At the r²SCAN level, Si2Ge3C (Imm2) (at 20 GPa) shows a density of states within about 0.2 eV of the Fermi level of 0.037 states/eV per atom.